Calculated properties

PET-MAD-S 1.6 (machine-learned potential) predicts that Si substituting for Ga (site 2 of 3) in MgLa2Zn3Ga4 in C222 (1 in 12) has an energy of substitution of 0.31 eV. r2SCAN gives a lanthanum dopant on a calcium site in monoclinic As4CaHfY2 in P2/m (1 in 4) an energy of substitution of -0.72 eV. LDA predicts that N substituting for B (site 4 of 4) in B3Si in Imma (1 in 24) (remark: doubtful: it includes the strain energy of another functional's geometry) has an energy of substitution of 2.55 eV. mBEEF predicts that a bismuth dopant on a selenium site (next to 5 Ag and 1 Te) in tetragonal Ag4Se5Te in I4/m (1 in 15) (remark: doubtful: it includes the strain energy of another functional's geometry) has an energy of substitution of 0.08 eV. rev-vdW-DF2 predicts that a silicon dopant on a germanium site in orthorhombic BaGePd3 in Imma (1 in 6) (remark: doubtful: it includes the strain energy of another functional's geometry) has an energy of substitution of -0.34 eV. PET-OMAD-S (machine-learned potential) gives an aluminum dopant on a tin site (next to 3 S and 3 Te) in monoclinic Pb3S2Sn2Te3 in Cm (1 in 6) an energy of substitution of -0.30 eV. MACE-MPA-0 (machine-learned potential) gives a rubidium dopant on a cesium site in tetragonal BrCs2HfI5 in I4mm (1 in 8) an energy of substitution of 0.27 eV. r2SCAN predicts that a tungsten dopant on a hafnium site in hexagonal HfN3NbZr in P-6m2 (1 in 8) (remark: doubtful) has an energy of substitution of 3.40 eV. MACE-MPA-0+D3(BJ) (machine-learned potential) predicts that Si substituting for B (site 2 of 4) in B3P2As in Pmm2 (1 in 12) has an energy of substitution of 1.23 eV. PBEsol predicts that a lutetium dopant on a gadolinium site in M'-type gadolinium orthotantalate (1 in 4) has an energy of substitution of 0.12 eV. r2SCAN+D4 predicts that a sulfur dopant on an oxygen site in zinc aluminate spinel (1 in 16) has an energy of substitution of 4.88 eV. MACE-MPA-0 (machine-learned potential) predicts that Sb substituting for Pb (next to 3 S and 3 Se) in Pb5S2Se2Te in Cm (1 in 15) has an energy of substitution of 0.96 eV.